Compound	Symmetry	Case	Theory	Result
LiAg40Au15	P1	-	DFT (r2SCAN)	shear modulus of elasticity 30 GPa; elastic modulus 82 GPa
Sc6PdTe2	P-62m	-	DFT (r2SCAN)	ρ 5.24 g cm⁻³; cohesive energy (E_coh) 4.48 eV atom⁻¹; D(EF) 1.019 per eV per atom
EuAu2Hg	Cmcm, no. 63	(110)-oriented surface	DFT (r2SCAN)	H2 adsorption energy ΔE_ads in the molecular state from r2SCAN -0.09 eV
PdZn3	I4/mmm, no. 139	(111)-oriented surface	DFT (r2SCAN)	γ_surf 1.27 J m⁻²